DFT results

[RPBE ΔSCF on r2SCAN+rVV10 geometries] clean Ir(111), surface Ir atom (bonded to 9 Ir, and to N of the adsorbate; 0.1 Å above the adsorbate-free surface's top heavy atom; one of 3 alike) beside reacted Sn(NMe2)4 (split into C6H18N3Sn (on Ir) and C2H6N (on Ir)), surface concentration Γ = 0.98 nm⁻² (remark: its lab check passed, but had no case like this; other products may be lower): Ir 4f7/2 core-electron binding energy (CEBE) from EF on a scale anchored to one measured line = 60.66 eV, Ir 4f7/2 CLS relative to the substrate component = -0.15 eV